Simulation summary

crystal	symmetry	functional	result
In$_2$AuBi$_3$	Cm	HSE12s+SOC	electronic density of states near the Fermi level (within about 0.2 eV) 0.432 states/eV per atom
ScHf$_3$N$_4$	Pm$\bar{3}$m	HSE06	electronic density of states near the Fermi level (within about 0.2 eV) 0.198 states/eV per atom
SrPd$_2$Zn	R$\bar{3}$m	PBEsol	electronic density of states near the Fermi level (within about 0.2 eV) 0.335 states/eV per atom; Fermi-surface average of v$_F$ 7.008 10⁵ m/s; Hill shear modulus 28.26 GPa; Young's modulus (Voigt–Reuss–Hill average) 73.00 GPa; single-crystal elastic constant C11 131.7 GPa; single-crystal elastic constant C12 46.52 GPa
PdAuSb$_2$	P$\bar{3}$m1	HISS	electronic density of states near the Fermi level (within about 0.2 eV) 0.318 states/eV per atom; Fermi-surface average of v$_F$ 8.777 10⁵ m/s
Pb$_7$C$_3$	Imm2	LDA	electronic density of states near the Fermi level (within about 0.2 eV) 0.386 states/eV per atom
HfTi$_3$Mo$_2$Pt$_2$	I4mm	HSE06	electronic density of states near the Fermi level (within about 0.2 eV) 0.502 states/eV per atom
VMn3Ge2C2	P3m1	BEEF-vdW	electronic density of states near the Fermi level (within about 0.2 eV) 0.494 states/eV per atom; spin polarization near E$_F$ -40.73 %; max. atomic spin moment m$_s$ 2.054 μB
TiTaPtAl$_5$	P4/mmm	PBEsol	electronic density of states near the Fermi level (within about 0.2 eV) 0.740 states/eV per atom; Hill shear modulus 69.78 GPa; Young's modulus (Voigt–Reuss–Hill average) 179.9 GPa; single-crystal elastic constant C11 215.1 GPa; single-crystal elastic constant C12 133.0 GPa; single-crystal elastic constant C13 92.88 GPa
W$_5$Cr	P4/mmm	OFR2	electronic density of states near the Fermi level (within about 0.2 eV) 0.509 states/eV per atom
WMoIrPt	Pmmm	LDA	electronic density of states near the Fermi level (within about 0.2 eV) 0.606 states/eV per atom; Fermi-surface average of v$_F$ 4.922 10⁵ m/s
D022 TaAl$_3$	-	r²SCAN	electronic density of states near the Fermi level (within about 0.2 eV) 0.150 states/eV per atom; Fermi-surface average of v$_F$ 3.377 10⁵ m/s
AlLaZnIn$_2$	I4mm	WC	electronic density of states near the Fermi level (within about 0.2 eV) 0.301 states/eV per atom
Mg$_4$ZnAl	I422	r²SCAN	electronic density of states near the Fermi level (within about 0.2 eV) 0.369 states/eV per atom; ħω_p (directional average) 6.672 eV; in-plane Drude plasma frequency 6.492 eV; intraband plasma frequency ω$_p$ (E ∥ c) 7.019 eV; directionally averaged resistivity–mean free path product 11.39 10⁻¹⁶ Ω m²; (ρλ)_ab 11.86 10⁻¹⁶ Ω m²
CaAgZnAl2	Imm2	HSE12s+SOC	electronic density of states near the Fermi level (within about 0.2 eV) 0.380 states/eV per atom
ZrPt2Ga	P63/mmc	r2SCAN+SOC	electronic density of states near the Fermi level (within about 0.2 eV) 0.437 states/eV per atom
TiVMo$_2$N$_2$	Imm2	r²SCAN	electronic density of states near the Fermi level (within about 0.2 eV) 0.494 states/eV per atom; ħω_p (directional average) 4.340 eV; directionally averaged resistivity–mean free path product 10.84 10⁻¹⁶ Ω m²